HSE06-D3(BJ)//r2SCAN+rVV10 gives H2 adsorbed on methylated amorphous SiO2 (a model of SiOCH), with 2.8 Si-CH3 and 1.4 OH per nm², carrying the product of O-H* + Ru(tmm)(CO)3 → O-Ru(CO)3(tmm·H)* (1.45 nm² cell) (remark: not checked against measurements; one patch of a glass that a learned potential made; the precursor's own reaction is doubtful; the slab may have a lower form) a molecular adsorption energy (negative if bound) of -0.08 eV.